Calculated properties

tetragonal intermetallic Y₂ZnAl (P4/mmm)
functional: r2SCAN
calculated band gap: 0.0 eV

tetragonal NbMoN (niobium molybdenum nitride) (P4/nmm)
functional: PBEsol+DMFT
calculated band gap: 0.0 eV

trigonal NbPtSe₃Te (P3m1)
functional: HSE06+D3(BJ)
calculated band gap: 0.0 eV

AuAlZn (P4/nmm), 1 + 1 superlattice
functional: HSEsol
calculated band gap: 0.0 eV

AlGaSe3 (Pmm2), 2 + 2 superlattice
functional: HSE06
calculated band gap: 1.9 eV

trigonal FrKAgAuTe₂ (P3̄m1), 2 + 2 superlattice
functional: MS-B86bl
calculated band gap: 0.0 eV

monoclinic CsKCAs₂ (C2/m), 4 + 4 superlattice
functional: DD-r2SCANH
calculated band gap: 2.8 eV

MoPd2 (I4/mmm)
functional: r2SCAN+SOC
calculated band gap: 0.0 eV